{"compound": "Ni1 Si4 Ti1", "space_group": "R-3m, #166", "method": "DFT-r2SCAN", "density of states within about 0.2 eV of the Fermi level [states/eV per atom]": 0.312}
{"compound": "SnSi3Ge4", "space_group": "R3m", "system": "-1.5% biaxial strain in the (0001) plane", "method": "DFT (LDA)", "density of states within about 0.2 eV of the Fermi level [states/eV per atom]": 0.078, "energy relative to the unstrained cell [meV/atom]": 5.219, "mean in-plane stress, positive in tension [GPa]": -2.468}
{"compound": "Ba1 O3 Ta1", "space_group": "Pm-3m, #221", "system": "-3% (001) biaxial strain, out-of-plane dimension fixed", "method": "DFT-PBE", "density of states within about 0.2 eV of the Fermi level [states/eV per atom]": 0.214}
{"compound": "Cu2 Mg1", "space_group": "Fd-3m, #227", "method": "revPBE", "density of states within about 0.2 eV of the Fermi level [states/eV per atom]": 0.412}
{"compound": "ZrNb2", "space_group": "Fd-3m", "method": "DFT-PBEsol", "density of states within about 0.2 eV of the Fermi level [states/eV per atom]": 1.784, "shear modulus (Hill average) [GPa]": 29.99, "Young's modulus (Hill average) [GPa]": 84.33, "elastic constant C11 [GPa]": 185.1, "elastic constant C12 [GPa]": 132.0, "elastic constant C44 [GPa]": 32.55}
{"compound": "Ag3 Ta1", "space_group": "Pm-3m, #221", "system": "-3% uniaxial deformation along [111]", "method": "rev-vdW-DF2", "density of states within about 0.2 eV of the Fermi level [states/eV per atom]": 1.893}
{"compound": "AgCu2Ge", "space_group": "Pm", "method": "DFT-r2SCAN", "density of states within about 0.2 eV of the Fermi level [states/eV per atom]": 0.257}
{"compound": "Pt3IrAl4", "space_group": "R3", "system": "-2% uniaxial strain along [0001]", "method": "DFT-PBEsol", "density of states within about 0.2 eV of the Fermi level [states/eV per atom]": 0.431, "energy relative to the unstrained cell [meV/atom]": 3.570, "uniaxial stress, positive in tension [GPa]": -4.042}
{"compound": "Hf1 Te2", "space_group": "P-3m1, #164", "method": "DFT (LDA)", "density of states within about 0.2 eV of the Fermi level [states/eV per atom]": 0.303, "mean Fermi velocity [10⁵ m/s]": 5.135}
{"compound": "Mo1 N2 Nb1", "space_group": "P-6m2, #187", "method": "rSCAN", "density of states within about 0.2 eV of the Fermi level [states/eV per atom]": 0.476, "mean Fermi velocity [10⁵ m/s]": 3.842}
{"compound": "Nb", "space_group": "Im-3m", "method": "TPSS", "density of states within about 0.2 eV of the Fermi level [states/eV per atom]": 1.500, "mean Fermi velocity [10⁵ m/s]": 5.653}
{"compound": "Li1 Na1 O4", "space_group": "P2/m, #10", "method": "DFT-PBEsol", "remark": "doubtful: the average over energy may be far from the value at the Fermi level itself, and can even change the other way", "density of states within about 0.2 eV of the Fermi level [states/eV per atom]": 0.905}
{"compound": "Co1 Fe1 Mn1 Ni5", "space_group": "P4/mmm, #123", "system": "in the MnFePtNi5 lattice", "method": "WC", "remark": "doubtful", "density of states within about 0.2 eV of the Fermi level [states/eV per atom]": 0.941, "spin polarisation near the Fermi level [%]": -34.26}
{"compound": "C49 TiSi2", "space_group": "Cmcm, #63", "lab value": "TiSi2 (Fddd): plasma energy 4.2 eV (optical)", "method": "DFT-PBE", "density of states within about 0.2 eV of the Fermi level [states/eV per atom]": 0.271, "Drude plasma energy (mean over directions) [eV]": 3.109, "resistivity times mean free path, ρλ (mean over directions) [10⁻¹⁶ Ω m²]": 24.61}
{"compound": "NbCr2AlP4", "space_group": "Pm", "system": "at 6 GPa", "method": "DFT-PBE", "density of states within about 0.2 eV of the Fermi level [states/eV per atom]": 0.294, "spin polarisation near the Fermi level [%]": 56.79, "largest spin moment on one atom [μB]": 2.841}
{"compound": "La1 Mn1 Si2", "space_group": "Cmcm, #63", "system": "(100) biaxial strain, ε = +1.2%", "lab value": "unstrained La1 Mn1 Si2 (TbFeSi2 type, Cmcm): ordered moment 2.07 μB (for Mn, neutron diffraction)", "method": "DFT-PBE", "density of states within about 0.2 eV of the Fermi level [states/eV per atom]": 0.402, "spin polarisation near the Fermi level [%]": -15.49, "largest spin moment on one atom [μB]": 1.990, "energy relative to the unstrained cell [meV/atom]": 2.915, "mean in-plane stress, positive in tension [GPa]": 2.089}
{"compound": "Ba1 Fe1 O3", "space_group": "Pm-3m, #221", "system": "in the SrFeO3 lattice", "method": "DFT (LDA)", "density of states within about 0.2 eV of the Fermi level [states/eV per atom]": 0.234, "spin polarisation near the Fermi level [%]": -27.05, "largest spin moment on one atom [μB]": 2.469}
{"compound": "RuNi2Si6", "space_group": "P-3m1", "system": "+1.6% biaxial strain in the (0001) plane", "method": "DFT-PBEsol", "density of states within about 0.2 eV of the Fermi level [states/eV per atom]": 0.273, "mean in-plane stress, positive in tension [GPa]": 4.484}
{"compound": "S1 Te1 V1", "system": "nanosheet", "method": "DFT-PBEsol", "remark": "doubtful", "density of states within about 0.2 eV of the Fermi level [states/eV per atom]": 0.583}
{"compound": "Ge2 Ta1 Zr1", "space_group": "Pmm2, #25", "method": "MS2", "density of states within about 0.2 eV of the Fermi level [states/eV per atom]": 0.453}
{"compound": "Al6 Nb1 Ta1", "space_group": "P-6m2, #187", "method": "RPBE", "density of states within about 0.2 eV of the Fermi level [states/eV per atom]": 0.470}
{"compound": "Re1 Te4 W1", "space_group": "P-6m2, #187", "system": "under 4.5 GPa", "method": "rev-vdW-DF2", "density of states within about 0.2 eV of the Fermi level [states/eV per atom]": 0.622}
{"compound": "S2 Se2 V1 W1", "space_group": "P-6m2, #187", "system": "in the TaWS2Se2 lattice", "method": "DFT-PBE", "density of states within about 0.2 eV of the Fermi level [states/eV per atom]": 0.132, "spin polarisation near the Fermi level [%]": -31.20, "largest spin moment on one atom [μB]": 1.276}
{"compound": "Co3 Si1 Sn3", "space_group": "Cm, #8", "system": "+2% (001) biaxial strain, out-of-plane dimension fixed", "method": "DFT-r2SCAN", "density of states within about 0.2 eV of the Fermi level [states/eV per atom]": 0.564, "energy relative to the unstrained cell [meV/atom]": 10.99, "mean in-plane stress, positive in tension [GPa]": 5.110}